[r²SCAN+rVV10] RhTe4 (P21/c): total magnetic moment per atom = 0.00 μ_B/atom
[r2SCAN meta-GGA] tetragonal B₄C₇Lu₇Ni₂ (I4/mmm): total magnetic moment per atom = 0.00 μ_B/atom
[r²SCANh] orthorhombic LaYS₃ (lanthanum yttrium sulfide) (Pnma): total magnetic moment per atom = 0.00 μ_B/atom
[r²SCAN+rVV10] orthorhombic FeNaSe₂ (Fdd2): total magnetic moment per atom = 0.00 μ_B/atom
[r2SCAN meta-GGA] tetragonal CsP₃Zn₄ (P4/mmm): total magnetic moment per atom = 0.00 μ_B/atom
[r²SCAN+rVV10] rhombohedral Li₅SbSnZn (R3m): total magnetic moment per atom = 0.00 μ_B/atom
[r2SCAN meta-GGA] rhombohedral Co₄Ga₄Ge (R3̄m): total magnetic moment per atom = 0.00 μ_B/atom
[DFT (PBE)] Heusler LuNi₂Sn: total magnetic moment per atom = 0.00 μ_B/atom